Simulation summary

With PBEsol + transition-state theory with r²SCAN vibrations, we obtain for the vacancy left by removing one Pd atom from the Pd-terminated (101̄1) surface of Fe₂P-type Pd₂Si (bulk-truncated surface, most stable termination) (remark: the same calculation in r2SCAN missed its lab check on pure metals' adatoms; the vibrations may not be converged with the k-points; a lower path may exist; the crystal distorts easily, so it may depend on the cell; may be far off, as the crystal is nearly unstable; the path runs obliquely to this direction) a log10 of the defect's own diffusion coefficient in cm²/s at 300 °C (across [010]) of -17.1, a log10 of the surface mass-transport diffusivity δD in cm³/s at 100 °C (across [010], stoichiometric crystal) of -39.1, a log10 of the surface mass-transport diffusivity δD in cm³/s at 300 °C (across [010], stoichiometric crystal) of -28.6 and a log10 of the surface mass-transport diffusivity δD in cm³/s at 400 °C (across [010], stoichiometric crystal) of -25.7.
Calculations on an isolated Al₂O₃(100) slab of 6 cation layers built from the θ phase (C2/m) (Miller indices referred to a 11.8 × 2.9 × 5.6 Å cell, under +2% biaxial strain, clean surfaces) with r²SCAN+rVV10 (remark: not checked against measurements; the k-mesh can miss a band edge) yield an ionisation energy (mean of both faces) of 7.04 eV, an electron affinity (mean of both faces) of 2.07 eV and a calculated band gap (counting any surface states) of 4.96 eV.
With RPBE//r²SCAN+rVV10, we obtain for the reaction Si2H6(g) + H* → Si2H5* + H2(g) (exchange with a surface group; the molecule's Si atom gives one of its own H atoms to the leaving group, and takes the surface's) at a surface Si atom that is rebonded to a step on H-passivated Si(001)-(2×1) with rebonded SB step edges (surface cell area 4.73 nm²) (remark: not checked against measurements) an adsorption energy before reaction (negative if bound) of 0.35 eV, a reaction energy (from the separated reactants to the separated products) of 0.16 eV, a reaction energy (from the separated reactants to the adsorbed products, before desorption) of 0.22 eV and a desorption energy of the gaseous product of -0.06 eV.
With B2GP-PLYP-D3(BJ)//ωB97X-D3(BJ), we obtain for the gas-phase dissociative ionization e⁻ + RhCp(CO)(CNMe) → RhCp(CO)⁺ + CNMe + 2 e⁻ (CNMe: methyl isocyanide) (remark: not checked against measurements) a thermochemical threshold energy at 0 K of 9.47 eV.
Calculations on a Ga atom (bonded to 4 O; 3.62 Å from the defect) at an O vacancy holding two H (charge +2; as one H on metal and a hydroxyl; the missing O was bonded to 3 Ga; nearest metals Ga at 1.8 Å, Ga at 1.8 Å, Ga at 2.6 Å, Ga at 3.1 Å and Ga at 3.5 Å) in Ga₂O₃ in the amorphous phase with r2SCAN meta-GGA (remark: not checked against measurements; a learned potential made the glass; without the cell's charged background, about 0.2 eV higher per unit of positive charge; with the core hole its sign may differ) yield an initial-state Ga 1s binding-energy shift (relative to its element's mean in the defect-free film) of 0.17 eV and an initial-state Ga 1s binding-energy shift (relative to the same atom without the defect) of 0.08 eV.
With r²SCAN+rVV10//rev-vdW-DF2, we obtain for the conversion of adsorbed RuCl₄ and adsorbed AlCl₃ into adsorbed AlCl₄ and adsorbed RuCl₃ on Al-terminated RuAl(100) (remark: the same calculation in rev-vdW-DF2 missed its lab check; close to its periodic image, so may depend on the cell's size) an activation barrier from the separately adsorbed reactants of 1.17 eV.
Calculations on an O atom (bonded to 1 In, 1 Ga and 2 Zn at 1.86 to 2.34 Å) in InGaZnO₄ in a low-density amorphous state at 5.53 g/cm³ (pristine structure from quench run 7) with r²SCAN with semicore states (remark: such values missed their lab check; a learned potential made the glass) yield a quadrupole coupling C_Q of ¹⁷O of 1.15 MHz.
Calculations on InAs (F-43m) with Si on 6.25% of the In sites (1.1×10²¹ cm⁻³) (periodic array of neutral dopants, at the undoped r2SCAN+rVV10 lattice, no spin-orbit coupling) with HSE06 on r²SCAN geometries (remark: this method missed its lab check) yield a rise of the absorption edge (undoped host with as many electrons in rigid bands) of 1.615 eV, an optical effective mass (undoped host with as many electrons in rigid bands) of 0.248 m_e and a unscreened plasma energy (undoped host with as many electrons in rigid bands) of 2.48 eV.
Calculations on gaseous SiCl2(OH2) (name: aquadichlorosilicon) with CCSD(T)//ωB97X-D3(BJ) (remark: not checked against measurements) yield a vertical ionization energy of 9.25 eV, an adiabatic ionization energy of 8.18 eV, an adiabatic electron affinity (the anion is in loosely held pieces) of 1.17 eV and an anion vertical detachment energy (the anion is in loosely held pieces) of 1.84 eV.
With transition-state theory on ωB97M-V//r²SCAN+rVV10, we obtain for the reaction [C4H9O3P]H* + Hf(NEtMe)4 → [C4H9O3P]Hf(NEtMe)3* + HNEtMe (Hf(NEtMe)4 = tetrakis(ethylmethylamido)hafnium) at a full inhibitor layer of butylphosphonic acid (bound by BuPO3H2 + OH* → PC4H10O3* + H2O; 3.4 per nm²) on a-SiO₂ slab with 4.1 surface OH per nm² (1.45 nm² slab cell, gas phase at 10 Pa) (remark: not checked against measurements; from a constrained structure, not a true saddle; one patch of a glass that a learned potential made; the slab has a lower form; the top may be a constrained point on the way into the layer; with estimated vibrations) a Arrhenius activation energy of the reaction from the adsorbed state (250 °C) of 0.45 eV, a log10 of the rate constant of the reaction from the adsorbed state in s⁻¹ (250 °C) of 4.7 and a log10 of the reaction probability per collision (250 °C) of -6.1.
With ωB97X-D3(BJ), we obtain for gaseous SiMe3(NMe2)⁺ (doublet, cation of: (dimethylamino)trimethylsilane (DMATMS)) a Hirshfeld charge on the Si atom of 0.47 e, a Hirshfeld charge on each methyl ligand of 0.00 e, a Hirshfeld charge on the dimethylamido ligand of 0.54 e, a Hirshfeld spin population on the Si atom of 0.03, a Hirshfeld spin population on each methyl ligand of 0 and a Hirshfeld spin population on the dimethylamido ligand of 0.92.
Calculations on bcc Mo(100) with one adsorbed N atom per cell (159 Å² surface cell) with LAK + Boltzmann transport (remark: the same calculation in r2SCAN missed its lab check; the bare face reconstructs in this cell) yield a diffuseness 1 - p of electron scattering (share of drift momentum lost, 0 if specular) of 0.737, an added resistivity times thickness per surface of a thick film of 9.90 μΩ cm nm, a diffuse-scattering cross-section per defect of 16.4 Å² and a rise in resistivity times thickness over the clean surface's, scaled to one defect per nm² of 2.21 μΩ cm nm.